Computed values

According to r2SCAN+rVV10, the (1 0 0) face of Mn2Hg5 in P4/mbm (4.9 Å film) (remark: doubtful) has a spin polarization ratio near the Fermi energy of -35.68 %.

According to LDA, Ga substituting for In (next to 3 Ag and 9 In) in Ag3In4Sn in P3m1 (1 in 16) (remark: doubtful) has a DOS within ~0.4 eV of EF of 0.373 states/eV per atom.